transition-state theory on r2SCAN+rVV10 predicts that a single Sn atom adsorbed at an A-type, square-microfaceted step of Ir(111) (remark: this method missed its lab check on barriers) has a hop frequency per pathway on the terrace at 25 °C of 2.6e+09 s⁻¹, a hop frequency per pathway on the terrace at 100 °C of 9.3e+09 s⁻¹ and a hop frequency per pathway on the terrace at 250 °C of 4e+10 s⁻¹.
transition-state theory on RPBE predicts that a single Nb atom adsorbed at an A-type, square-microfaceted step of Ni(111) (remark: the same calculation in r2SCAN+rVV10 missed its lab check on barriers; the adatom is metastable, as it's lower once it enters or rearranges the surface; only a scale, as the barrier is under 3 kT) has a hop frequency per pathway on the terrace at 100 °C of 1.8e+11 s⁻¹, a hop frequency per pathway on the terrace at 250 °C of 4e+11 s⁻¹ and a hop frequency per pathway on the terrace at 400 °C of 6.3e+11 s⁻¹.
transition-state theory on PBEsol with r2SCAN+rVV10's prefactor predicts that a single Sb atom adsorbed at an A-type, square-microfaceted step of Ag(111) (remark: the same calculation in r2SCAN+rVV10 missed its lab check on barriers; only a scale, as the barrier is under 3 kT) has a hop frequency per pathway on the terrace at 100 °C of 1.5e+11 s⁻¹, a hop frequency per pathway on the terrace at 250 °C of 3e+11 s⁻¹ and a hop frequency per pathway on the terrace at 400 °C of 4.5e+11 s⁻¹.